We ran r²SCAN+D3(BJ) on H₆SeSBr₂ (R3m) (biaxial ε_∥ = -1%, (0001) plane) (remark: doubtful: it relaxed to a cell whose proportions differ from the given one's by over 8%) and found that its atomic volume is 15 Å^3/atom.
We ran SCAN+rVV10 on C₁₀H₁₂N₂ (Cc) (external pressure of 2 GPa) (remark: doubtful: the cell isn't fully relaxed) and found that its theoretical band gap is 2.7 eV.
When HgEu₃STe₃ (R3m) ((112̄0) biaxial strain, ε_∥ = +3%, ε_⊥ = 0) is calculated with DFT (PBEsol), the magnetic moment is 2.6 μ_B/atom.
We ran PET-OMAD-S (machine-learned potential) on GaAlIn₂Se₄ (P1) ((010) biaxial strain, ε_∥ = +1.6%, ε_⊥ = 0) and found that its strain energy per atom is 2.245 meV per atom and its ⟨σ_∥⟩ (tension positive) is 0.852 GPa.
When Fe5Co6In (Immm) (+0.8% biaxial strain in the (001) plane) is calculated with MACE-MPA-0 (machine-learned potential), the atomic volume is 12 Å^3/atom.
We ran DFT (PBEsol) on Sn₂Pb₅Se₇ (Immm) (ordered Immm structure with 43% unlike-atom pairs) and found that its theoretical band gap is 0.0 eV.
We ran MACE-MPA-0 (machine-learned potential) on CoRh₃Ru₄ (Pm) and found that its E_f is 0.1 eV atom⁻¹.
When CsBe4As2P (C2/m) is calculated with DFT (r2SCAN), the atomic volume is 18 Å^3/atom.